Calculated properties

crystal & symmetry & case & theory & remark & result \\
\hline
Y₅Ru₂Au & #69 & neutral interstitial Ar (Arᵢ), 32-atom host supercell, chemical potentials taken from the elemental phases & r2SCAN & - & E_f 3.61 eV \\
FeRh₄ & #139 & - & PBEsol & not the ground state & calculated energy band gap 0.00 eV \\
SrPtZn(11-20) surface & #187 & 8.6 Å thin film & optB88-vdW & - & calculated energy band gap 0.00 eV \\
Cs2CuBrCl6 & I4/mmm & - & r2SCAN & - & lattice parameter a 7.588 Å; unit-cell edge length c 10.65 Å; crystal density 3.370 g/cc; nearest-neighbor distance averaged over all atoms 2.572 Å; average bond length from Cs to its 12 closest atoms 3.809 Å \\
Cs2BiF6 & P-3m1 & neutral F vacancy, 27-atom cell, from the pure elements & r2SCAN & doubtful: the cells may differ in a second way, such as a distortion that only some of them made, so their differences needn't come from the stated change & E_f 1.40 eV \\
ordered Ga₀.₂₅Al₀.₇₅Sb & #6 & substitutional Si impurity at the Ga site (Si_Ga), site fraction 1/4 & r2SCAN & - & lattice parameter a 7.162 Å; b-axis length 4.347 Å; unit-cell edge length c 7.536 Å; average of the 4 shortest interatomic distances from the doping site 2.649 Å; relative change in volume per atom 0.041 % \\
CrSbSe3 & Pnma & Ni substituting for Cr, 1 in 8 & LDA & - & total spin moment ms of the cell 20 Bohr magnetons; highest spin moment of any atom 3.334 Bohr magnetons \\
Fe₈Pt₂NiPd & #12 & - & r2SCAN & - & density of states N(E) averaged over approximately EF ± 0.4 eV 0.715 states/eV per atom; spin polarization near EF -60.38 %; highest spin moment of any atom 2.963 Bohr magnetons \\
PtSbAs & #198 & - & PBEsol & - & reflectance (589 nm) 56.35 %; n at 589 nm 5.471; extinction coefficient at 589 nm 2.875; n at 193 nm 1.409; extinction coefficient at 193 nm 2.397 \\
MgIrZn₂ & #139 & - & PBEsol & - & second-order elastic constant C13 121.7 GPa; second-order elastic constant C33 185.5 GPa; second-order elastic constant C44 89.60 GPa; Poisson's ratio (Voigt–Reuss–Hill average) 0.323; aggregate compressional wave velocity VP 4.558 km s⁻¹; polycrystalline shear wave velocity 2.332 km s⁻¹ \\
A15 Nb₃Te & - & substitutional As impurity at the Nb site (As_Nb), 2.08% As substitution & r2SCAN & - & lattice parameter a 5.276 Å; average of the 14 shortest interatomic distances from the doping site 3.143 Å; relative change in volume per atom 0.315 % \\
Mg₅RhHg & #12 & - & LDA & - & calculated energy band gap 0.00 eV \\
Sn3S4Se2 & C2/m & sheet, 2 layers & GLLB-SC & - & direction-averaged hole mass mh (harmonic mean) 0.404 m_e \\
AlIn3AsSb3 & Cm & - & PBEsol & - & average volume per atom 31.5 Å³ per atom \\
ZrTi₂N₃ & #190 & - & r2SCAN & - & average volume per atom 11.7 Å³ per atom \\
TaW2Mo4 & I4mm & - & r2SCAN & - & lattice parameter a 3.171 Å; unit-cell edge length c 22.28 Å \\